DFT results

| Formula | Space group | System | Functional | Remark | CBM effective mass [m₀] |
|---|---|---|---|---|---|
| Li4Sr4Bi3Sb | I4mm | +0.75% uniaxial strain along [100] | DFT (r2SCAN) | doubtful | 0.53 |
| PtPdGe2S6 | No. 8 | - | r2SCAN+rVV10 | - | 0.54 |
| CdH12TeO9 | No. 146 | - | hybrid DFT (HSE06) | - | 1.16 |
| C10H6Tl2F4N4 | No. 12 | P = 2 GPa | PBEsol+D3(BJ) | - | 1.72 |
| MgBe2Zn2S5 | R3m | -1% biaxial strain in the (10-10) plane | DFT (r2SCAN) | - | 0.43 |
| InAg2F5 | No. 63 | - | N12 | - | 0.53 |
| Pt2TiS6 | No. 148 | P = 1.5 GPa | rev-vdW-DF2 | - | 1.18 |
| Cs2Te3 | No. 36 | ε_[100] = +1%, uniaxial | DFT (PBEsol) | - | 0.53 |